MoCrO5S (Pm, monoclinic) was studied in PBE (remark: doubtful), where its conduction-band effective mass equals 3.80 m₀.
The (10-10) surface plane of Ag-Al compound AgAl (P-3m1, trigonal) (film thickness 10.3 Å) was studied in r2SCAN (remark: doubtful), where its D(E) averaged from about 0.2 eV below to about 0.2 eV above E_F equals 0.376 states/eV per atom.
FeAs2 (Pnnm) was studied in LDA, where its computed bandgap equals 0.19 eV. Measurements on it find a band gap of 0.2 eV (marcasite).
Within PBE, a (11-20)-oriented film of Co-Fe compound CoFe (around 9 angstroms thick, outermost iron swapped out for titanium) (remark: doubtful: the cells may differ in a second way, such as a distortion that only some of them made, so their differences needn't come from the stated change) is found to have a net magnetization of 1.47 μB per atom.
The (001) surface of PbF2 (P212121) (16.1 Å film) was studied in PBEsol, where its E_vac − E_CBM equals 2.43 eV.
the magnesium zinc cadmium oxide MgZn4CdO6 (P3m1, trigonal) was studied in AM05 (remark: doubtful: it includes the strain energy of another functional's geometry), where its ΔH_f equals -1.56 eV per atom.
A 2D form of Ge4H (outermost H replaced by F) was studied in PBEsol, where its work function Φ equals 7.14 eV.
Within PBE, the (11-20) surface plane of PdCoOSe (R3m, rhombohedral) (film thickness 7.9 Å) is found to have a mean nearest-neighbour (NN) spacing of 2.029 Å, a z_max − z_min of the slab's atomic positions of 6.847 Å and a shortest interatomic distance of 1.823 Å.